Ti6Sb2P (space group P-62m) by r2SCAN → abs. cross section per particle volume (small sphere in water, 400–700 nm) 17 μm²/μm³, abs. cross section per particle volume (small sphere in water, 700–1350 nm) 3.7 μm²/μm³
C22H16N2O (space group P1) by r2SCAN+rVV10 → zz component of the O electric-field-gradient tensor in its principal axis system -15.3 ×10²¹ V/m², O quadrupolar asymmetry parameter ηQ 0.12, magnitude of the O quadrupole coupling constant 9.48 MHz, O NQR frequency ν_NQR (highest line) 2.84 MHz